Task: estimate the rev-vdW-DF2 result for MoW3S7Te (space group P3m1, #156).
Answer: heat of formation -0.84 eV per atom

Q: What does DFT (r2SCAN) give for Pu3Sn (space group P4mm, #99)?
A: The heat of formation is -0.58 eV per atom.

Task: estimate the DFT (LDA) result for Cs3KRb2S6 (space group Imm2) (remark: doubtful: it includes the strain energy of another functional's geometry).
Answer: heat of formation -1.04 eV per atom

Q: What does DFT (LDA) give for BaPbHf2O6 (space group Pmm2, #25) (remark: doubtful: it includes the strain energy of another functional's geometry)?
A: The heat of formation is -3.26 eV per atom.

Q: What does hybrid DFT (HSE06) give for TiAgCu2 (space group Pmm2, #25) (remark: doubtful: it includes the strain energy of another functional's geometry)?
A: The heat of formation is 0.15 eV per atom.

Q: What does hybrid DFT (HSE06) give for Ba2PdS (space group R-3m, #166)?
A: The heat of formation is -1.40 eV per atom.

Q: What does DFT (r2SCAN) give for Mn2PtNi6 (space group C2/m, #12)?
A: The heat of formation is -0.20 eV per atom.

Task: estimate the DFT (PBEsol) result for Ir7Ge2Si2 (space group P3m1).
Answer: heat of formation -0.14 eV per atom

Q: What does DFT (PBEsol) give for Ag2CdGeTe3Se (space group Cm, #8)?
A: The heat of formation is -0.14 eV per atom.

Task: estimate the DFT (PBEsol) result for Ba3In4O9 (space group R32, #155).
Answer: heat of formation -2.08 eV per atom

Task: estimate the r2SCAN+rVV10 result for ZrCr2AlC2 (space group P63/mmc).
Answer: heat of formation -0.38 eV per atom

Task: estimate the DFT (PBEsol) result for CdSnSTe (space group P21/m).
Answer: heat of formation -0.35 eV per atom

Task: estimate the DFT (r2SCAN) result for Ta2Mo4C3 (space group C2/m) (C2/m order with 50% unlike pairs).
Answer: heat of formation -0.32 eV per atom

Task: estimate the DFT (r2SCAN) result for Ru3Co3Pt2Ni2 (space group P4mm, #99) (remark: doubtful: it includes the strain energy of another functional's geometry).
Answer: heat of formation 0.12 eV per atom

Task: estimate the DFT (r2SCAN) result for Ni5Mn2Sb (space group I4/mmm, #139).
Answer: heat of formation -0.18 eV per atom

Task: estimate the hybrid DFT (HSE06) result for Pb4Hg2Se5Te (space group P-3m1, #164).
Answer: heat of formation -0.43 eV per atom

Q: What does TPSS give for WTeO6 (space group Cmmm, #65) (remark: doubtful: it includes the strain energy of another functional's geometry)?
A: The heat of formation is -1.43 eV per atom.

Task: estimate the RPA@r2SCAN result for CsNa2P (space group R3m, #160).
Answer: heat of formation -0.39 eV per atom

Q: What does MACE-MPA-0+D3(BJ) (machine-learned potential) give for Hg2Cd4S3Se3 (space group P3m1, #156)?
A: The heat of formation is -0.47 eV per atom.

Q: What does DFT (r2SCAN) give for InGa4Sb2As3 (space group Imm2, #44)?
A: The heat of formation is -0.32 eV per atom.

Q: What does PET-OMat-S (machine-learned potential) give for CoIr3 (space group I4/mmm, #139)?
A: The heat of formation is 0.00 eV per atom.

Task: estimate the r2SCAN+SOC result for TiIrRhAl (space group I-4m2, #119) (remark: doubtful: it includes the strain energy of another functional's geometry).
Answer: heat of formation -1.08 eV per atom

Task: estimate the DFT (PBEsol) result for TiCuB (space group R-3m, #166).
Answer: heat of formation -0.45 eV per atom

Task: estimate the DFT (r2SCAN) result for YPd2 (space group Fd-3m, #227) (remark: doubtful: two programs disagree under PBEsol).
Answer: heat of formation -0.83 eV per atom